Simulation summary

At the r²SCAN level, Sn3SiS8 [C2, no. 5] (remark: doubtful: it includes the strain energy of another functional's geometry) shows an energy of mixing from SnS2 and SiS2 in the I-42d structure of -5.888 meV/atom.